Task: estimate the HISS + transition-state theory with a kT/h prefactor result for a •N≡Ga3 center near the interface of Al₂SiO₅ on GaN(0001) (1.1 Å into the GaN from interface 2, the N face, (000-1), of GaN against Al2SiO5, total charge +1, reaction: among the atoms of N-H + H on an anion, a step that breaks N-H, Al-O, O-H, O-Al, Al-O and Al-O and forms N-H, Al-O, O-Al, Al-O, O-Al and O-H) (remark: one path at one site in one model; a more direct path may be much lower; an end point may not be fully relaxed; more than one step, with one saddle converged; not checked against measurements).
Answer: common logarithm of the zero-point-corrected back-reaction rate in s⁻¹ at 125 °C -19.9 and common logarithm of the zero-point-corrected back-reaction rate in s⁻¹ at 400 °C -6.2

Q: What does HSE06 give for H interstitial migration in B3 AlAs (path: the lowest for long-range travel, charge +1) (remark: not checked against measurements)?
A: The lowest principal component of the activation elastic dipole tensor, transition state minus the orientation average of the ground state (positive if the crystal expands) is -6.7 eV, the intermediate principal component of the activation elastic dipole, saddle point minus orientation-averaged ground state (positive if it expands the crystal) is -1.7 eV and the max. principal value of the migration dipole tensor, transition state minus orientational average of the ground state (> 0 for expansion) is -1.5 eV.

Task: estimate the HSE06 result for a La(In) center in ordered In₀.₇₅Al₀.₂₅As (space group P4̄3m) (ordered alloy, chemical potentials referenced to the elemental phases) (remark: a hybrid suits this metal reservoir poorly; not checked against measurements).
Answer: formation energy with the Fermi level at midgap -0.80 eV, preferred defect charge q with the electron chemical potential at mid-gap 0.00 e and charge-state 0 formation energy (EF at the VB maximum) -0.80 eV

Q: What does transition-state theory on rev-vdW-DF2//r2SCAN+rVV10 give for the reaction Hf(NMe2)4 → C8H23HfN4* + H* (by C-H scission; Hf(NMe2)4 = tetrakis(dimethylamido)hafnium) at a full inhibitor layer of 1,3-diisopropylimidazol-2-ylidene (bound by IiPr → C9H15N2* + ½ H2; 1.3 per nm²) on clean tungsten (110) surface (A = 1.48 nm², P = 10 Pa) (remark: not checked against measurements; with estimated vibrations)?
A: The Arrhenius parameter Ea for the rate constant from the adsorbed state at 250 °C is 0.47 eV, the log10 of the forward rate constant from the adsorbed state (s⁻¹) at 250 °C is 4.0, the common logarithm of the rate coefficient for the reverse process (per second) at 250 °C is 1.8 and the log10 of the reactive sticking coefficient at 250 °C is -7.3.

Task: estimate the CCSD(T)//ωB97X-D3(BJ) result for ion-pair dissociation of gaseous BeBr into Be⁺ and Br⁻ by electron impact (remark: not checked against measurements).
Answer: thermodynamic threshold (T = 0 K) 9.10 eV

Task: estimate the r2SCAN-D4//ωB97X-D3(BJ) result for gaseous WCp⁻ (triplet, anion of: (cyclopentadienyl)tungsten) (remark: the singlet is spin-contaminated, so the true gap is probably about twice this; a ground state's spin is unsure).
Answer: ΔE_elec(singlet − triplet) 0.18 eV

Task: estimate the RPBE on rescaled r2SCAN geometries result for B bound to the Al vacancy in OsAl (space group Pm3̄m) (B neighbouring 8 Os and 6 Al, vacancy creation included, B from B₂H₆ precursor giving off H₂, Al removed to its elemental phase) (remark: not checked against measurements).
Answer: energy of solution ΔE_sol (ZPE not included) 2.11 eV and heat of solution with the ZPE correction calculated in r2SCAN 1.72 eV

Task: estimate the rev-vdW-DF2 result for a van der Waals heterostructure of monolayer MoSe₂ on polar monolayer In₂S₃ (α-In₂Se₃ structure) (MoSe₂ (2×2) rotated 30° on the four-coordinate face of the polar monolayer (√3×√3), the latter strained to match and polarized toward the interface) (remark: not checked against measurements).
Answer: binding energy per area between adjacent layers 15.29 meV/Å^2 and vdW gap d_vdW (atomic plane to atomic plane) 3.360 Å